| Formula | Space group | Case | Functional | Remark | Result |
|---|---|---|---|---|---|
| La2PdAgGe2 | P-6m2 | - | HSE06 | - | electronic density of states near the Fermi level (within about 0.2 eV) 0.349 states/eV per atom |
| GaAl₂Te₃ | C2/m | substitutional Cd on the Al site (next to 1 Al and 3 Te), substitution level 1/12 | rev-vdW-DF2 | doubtful: the moment doesn't fit the electron count, so bands are partly filled on this k-mesh | total spin magnetic moment of the cell 0.720 μB; largest atomic spin magnetic moment 0.056 μB |
| MgCrF₆ | P312 | - | PET-OMat-S (machine-learned potential) | - | elastic stiffness coefficient c44 45.49 GPa; ν (Hill average) 0.245; longitudinal sound speed in the polycrystalline material 5.511 km s⁻¹; transverse elastic wave velocity in the polycrystal 3.204 km s⁻¹; Debye temperature from elastic constants 463.1 K |
| Ti₂VC₃ | I4/mmm | substitutional N on the C site (next to 5 Ti and 1 V), x_N = 16.7% | PBEsol+DMFT | - | largest long-lived d-shell local moment in the paramagnetic state 0.241 μB; maximum short-time (τ = 0) d-shell moment 1.752 μB |